Computed values

compound  case  method  remark  infrared intensity (per cell, summed over both in-plane directions) [km/mol]
(101) surface of α-cristobalite SiO2 with 4.9 Q³ silanols/nm²  band of the O-H stretch of hydrogen-bonded OH bonded to Hf and Si (one mode per cell) at the reacting site before the step O-HfI3* + H2O → O-HfI2(OH)* + HI (earlier: HfI4 binds at O-H and loses I as HI), 1.6 nm² cell  PBEsol  not checked against measurements; rough, from few k-points  890